rev-vdW-DF2 run on reaction Mo(Cp)* + O* → Mo(cyclo[CCHCHCHCH])* + OH* on Mo(110) (remark: this method missed its lab check; the barrier may be far too high, as the path may not begin at the reactant's lowest pose) finished: energy barrier measured from the isolated adsorbed reactants = 1.55 eV
RPBE//rev-vdW-DF2 run on c-[CCH2CH2CHCHCH2CH2CH]* + O* → c-[CCCH2CH2CHCHCH2CH2]* + OH* on Ru(0001) finished: energy barrier measured from the isolated adsorbed reactants = 1.12 eV
r2SCAN+rVV10//rev-vdW-DF2 run on reaction Rh(CH2CHCHCH2)(Cp)* + O* → Rh(CH2CHCCH2)(Cp)* + OH* on Rh(111) (remark: the same calculation in rev-vdW-DF2 missed its lab check; the slab's lower magnetic state isn't used) finished: energy barrier measured from the isolated adsorbed reactants = 1.71 eV